Within transition-state theory on optB88-vdW//r2SCAN+rVV10 (no better than guessing on published processes), the initial uptake of AlCl3 after the inhibitor (dimethylamino)trimethylsilane (100 Pa; a layer with a one-molecule gap in each cell wherever it stays) on clean (0001) surface of ruthenium in comparison with amorphous SiO2 bearing 4.1 OH per square nanometer (precursor pressure of 10 Pa) (remark: r2SCAN+rVV10 missed its lab check on sticking probabilities; first steps on ideal surfaces, not a film's selectivity; one patch of a glass that a learned potential made; the reference surface relaxed to a lower form; the slab has a lower form; this approach missed its lab check on selectivity; uptake on Ru(0001) may be too high; uptake on SiO2 may be too high) is found to have a log10 of the ratio of the uptake rate on Ru(0001) to that on SiO2 at 150 °C of 0.0 and a log10 of the ratio of the uptake rate on Ru(0001) to that on SiO2 at 250 °C of 0.0.